| formula | space group | case | method | result |
|---|---|---|---|---|
| Ba4SbS2 | Cmcm | (110) surface, 8.9 Å film | r2SCAN | ⟨d_NN⟩ 3.085 angstrom; distance between the top and bottom atomic planes of the slab 8.921 angstrom; shortest nearest-neighbor distance 2.975 angstrom |
| lanthanum lutetium oxide (LaLuO3) | P6_3/mmc | (11-20) surface plane, 3.8 Å thick film | HSE06 | ⟨d_NN⟩ 2.148 angstrom; distance between the top and bottom atomic planes of the slab 2.213 angstrom; shortest nearest-neighbor distance 2.045 angstrom |
| (11-20) ordered Sn0.5Ge1.5C surface | P3m1 | 5.4 Å thick film | r2SCAN | ⟨d_NN⟩ 1.928 angstrom; distance between the top and bottom atomic planes of the slab 4.091 angstrom; shortest nearest-neighbor distance 1.489 angstrom |
| (110) intermetallic Hf4PdCu surface | P4/mmm | 11.2 Å thick film | r2SCAN | ⟨d_NN⟩ 2.749 angstrom; distance between the top and bottom atomic planes of the slab 8.887 angstrom; shortest nearest-neighbor distance 2.678 angstrom |
| intermetallic Y3Co2 | - | (0001)-oriented film, thickness of about 12 Å, with substitution of the outermost Y by Dy | PBEsol | ⟨d_NN⟩ 2.747 angstrom; distance between the outermost atomic planes 9.668 angstrom; distance from a substituted site to the nearest host atom in the film 2.787 angstrom |
| (001) intermetallic RhIn4 surface | P4/mmm | 6.0 Å thick film | r2SCAN | ⟨d_NN⟩ 2.748 angstrom; distance between the top and bottom atomic planes of the slab 3.131 angstrom; shortest nearest-neighbor distance 2.748 angstrom |
| zirconium selenide (Zr5Se4) | I4/m | (110) surface plane, 14.6 Å thick film | r2SCAN | ⟨d_NN⟩ 2.765 angstrom; distance between the top and bottom atomic planes of the slab 12.15 angstrom; shortest nearest-neighbor distance 2.734 angstrom |
| (10-10) intermetallic Sc3PtGa5 surface | P-62m | 17.2 Å thick film | r2SCAN | ⟨d_NN⟩ 2.635 angstrom; distance between the top and bottom atomic planes of the slab 16.04 angstrom; shortest nearest-neighbor distance 2.546 angstrom |